When CoPd3Ni2 (Amm2) is calculated with EAM (force field), the softest optical mode frequency at q = 0 (negative if unstable) is 73.46 cm^-1. When MoSi2-type CuHf<sub>2</sub> is calculated with PBE (remark: doubtful: differences from other cells or methods may come from unequal k-meshes, smearings or other settings), the softest optical mode frequency at q = 0 (negative if unstable) is 123.0 cm^-1. When VN (P63/mmc) (-3% biaxial strain in the (0001) plane) is calculated with PBEsol, the softest optical mode frequency at q = 0 (negative if unstable) is 311.4 cm^-1. When K<sub>3</sub>Cl<sub>2</sub>Br (#139) is calculated with PBE, the softest optical mode frequency at q = 0 (negative if unstable) is 41.77 cm^-1. When Zr<sub>2</sub>PbBaO<sub>6</sub> (#6) is calculated with MACE-MPA-0 (machine-learned potential), the softest optical mode frequency at q = 0 (negative if unstable) is -27.62 cm^-1. We ran PET-OMAD-S (machine-learned potential) on AlSc<sub>4</sub>N<sub>5</sub> (#166) and found that its softest optical mode frequency at q = 0 (negative if unstable) is 126.3 cm^-1. We ran r2SCAN on Na3PO4 (I-42m) and found that its softest optical mode frequency at q = 0 (negative if unstable) is 130.1 cm^-1. When CrMnP<sub>2</sub> (#164) is calculated with PET-OMat-S (machine-learned potential), the softest optical mode frequency at q = 0 (negative if unstable) is 211.9 cm^-1.